Calculated properties

At the RPBE//rev-vdW-DF2 level, a SiH2CH3 surface species on ScSi(010) with Sc and Si in the topmost layer (axis lengths c < a < b) (remark: the same calculation in rev-vdW-DF2 missed its lab check; the program warned about an electronic state) shows a formation energy relative to CH4(g), SiH4(g) and H2(g) of -0.15 eV.

At the DFT (r2SCAN) level, an O atom (bonded to 2 In and 1 Ga at 1.99 to 2.32 Å) in amorphous In-Ga-Zn oxide (In:Ga:Zn = 3:1:2) (defect-free, quenched sample 2) (remark: such values missed their lab check; a learned potential made the glass) shows a ¹⁷O quadrupole coupling constant (C_Q) of 4.48 MHz and a ηQ of 0.60.

At the HSE06 + Boltzmann transport with a constant mean free path level, InNi2La (Pmma) (r2SCAN structure, axes b < a < c) (remark: the same calculation in r2SCAN missed its lab check) shows an apparent carrier conc. n_Hall at 295 K (from magnitude of avg. RH) of 4.09 ×10²² cm⁻³ and a Hall mobility per nm of mean free path at 295 K of 0.854 cm²/(V s).

At the optB88-vdW//rev-vdW-DF2 level, the C(C)CHCHCHCH ring adsorbed on Mo(110) (remark: the same calculation in rev-vdW-DF2 missed its lab check) shows a formation energy with CH4(g) and H2(g) as reference states of 5.07 eV.

At the r2SCAN+rVV10 level, Se-substitutional Al in freestanding ML 2H-MoSe2 (remark: a lower bound, as the guest's own compounds aren't counted; not checked against measurements) shows an E^f(q = 0) at the Mo-rich limit, Al chemical potential set by bulk fcc Al of 2.42 eV and an E^f(q = 0) at the Se-rich limit, Al chemical potential set by bulk fcc Al of 3.44 eV.

According to HSE06 ΔSCF on r2SCAN geometries, an O atom (of a hydroxyl; neighbours In at 2.19 Å (which has 5 O), In at 2.19 Å (6 O), In at 2.30 Å (5 O); H at 0.974 Å; 0.97 Å from the defect) at an O vacancy holding two H (charge +2; as one H on metal and a hydroxyl; the missing O was bonded to 2 In and 1 Zn; nearest metals In at 2.1 Å, Zn at 2.1 Å, In at 2.2 Å, Ga at 2.9 Å and Zn at 3.4 Å) in a-InGaZnO4 obtained at a quenching rate of 3 K ps⁻¹ (remark: a learned potential made the glass; without the cell's charged background, about 0.2 eV higher per unit of positive charge) has an O 1s binding energy relative to the average for oxygen in the defect-free film of 1.76 eV.

At the DFT (r2SCAN) level, an In atom (bonded to 4 O; 3.75 Å from the defect) at interstitial H (charge -1; as H on metal; nearest metals Zn at 1.7 Å, Zn at 1.8 Å, In at 2.1 Å, Zn at 3.1 Å and Zn at 3.7 Å) in a-In-Zn-O (cation ratio In:Zn = 1:2) (remark: not checked against measurements; a learned potential made the glass; usually not the lowest form at this charge; without the cell's charged background, about 0.2 eV higher per unit of positive charge; with the core hole its sign may differ) shows an In 1s XPS binding energy shift (initial-state approximation) referenced to the mean of all In sites in the defect-free film of 0.03 eV and an initial-state In 1s core-level shift (CLS) from the same atom's binding energy in the pristine structure of -0.16 eV.

At the RPBE on rescaled rev-vdW-DF2 geometries level, Ni incorporated at one Si lattice site in the surface plane of CoSi(100) with mixed Co–Si termination (remark: the same calculation in rev-vdW-DF2 missed its lab check on pure metals; the clean slab may be magnetic; magnetic, but relaxed without spin) shows an E_sub (Ni replacing Si, vs. solid Si and FM solid Ni) of 1.61 eV.

According to HSE06 ΔSCF on r2SCAN geometries, an In atom (with a share of the trapped electrons; neighbours O at 2.10, 2.19, 2.29 and 2.38 Å; nearest metal Ga at 3.05 Å; 4.1 Å from the defect) at interstitial H (charge -1; as a hydroxyl; nearest metals Zn at 2.3 Å, Ga at 2.4 Å, In at 2.6 Å, In at 2.6 Å and In at 2.9 Å) in a-InGaZnO (In:Ga:Zn = 10:1:1) (remark: not checked against measurements; a learned potential made the glass; it may ionize in a larger cell; metals trap two of the electrons, and in HSE06 such forms are almost never as stable as charge +1; includes a lasting rearrangement of the glass; without the cell's charged background, about 0.2 eV higher per unit of positive charge) has an In 3d binding energy relative to the average for indium in the defect-free film of -0.51 eV.

According to ωB97X-D3(BJ), the gas-phase reaction WF6 + Si(NH2)4 → W(NH2)F5 + SiF(NH2)3 (second reactant: a molecular model of an amino group; surface modeled: silicon nitride) has a new W–N bond length in the first product of 1.93 Å, a W–N Mayer bond order in the first product (new bond) of 1.35, a q_Hirshfeld(W) in product 1 of 0.92 e, a Si-F distance (new bond, second product) of 1.61 Å, a Mayer bond order of the second product's new silicon–fluorine bond of 1.09 and a Hirshfeld charge on Si in the second product of 0.50 e.

At the DFT-PBEsol level, a coherent epitaxial Mg film on Hf(0001) (remark: the same calculation in r2SCAN+rVV10 missed its lab check on wetting) shows a ΔE per atom for adding monolayer 1 from unstrained bulk metal (< 0 for wetting) of -0.45 eV, a layer 2 addition energy per atom, relative to the equilibrium bulk metal of -0.10 eV, a layer 3 addition energy per atom, relative to the equilibrium bulk metal of -0.05 eV, an excess surface energy of the monolayer-covered substrate over the bare substrate, bulk-metal reference of -0.83 J m⁻², an Eb per atom at 1 ML vs. free atoms (positive = bound) of 2.16 eV and a subsurface burial energy of the first monolayer, per atom (negative if burial is favored) of 0.93 eV.

At the HSE06 on r2SCAN+rVV10 geometries level, a free-standing (010) film of 6 cation layers cut from monoclinic (P21/c) HfO2 (2×1 cell, bare) (remark: not checked against measurements; the k-mesh can miss a band edge) shows an average bulk-based EA of the two surfaces of 3.37 eV.